Computed values

PBE run on HfZrGe₂O₈ in C2/m, ε_[010] = +1.5%, uniaxial finished: hole eff. mass (directional harmonic avg.) = 1.747 mₑ, elastic strain energy = 2.396 meV/atom, uniaxial stress (tension positive) = 4.620 GPa
PBEsol run on AuCuGa2O4 in P-6m2 (remark: doubtful: the gap is so narrow that the bands may be inverted) finished: hole eff. mass (directional harmonic avg.) = 0.415 mₑ
PBE run on CdGa2O4 in I-4, at 4 GPa finished: hole eff. mass (directional harmonic avg.) = 0.767 mₑ
rev-vdW-DF2 run on Ge₂SbGaS₅ in P3m1 (remark: doubtful: the gap is so narrow that the bands may be inverted) finished: hole eff. mass (directional harmonic avg.) = 0.691 mₑ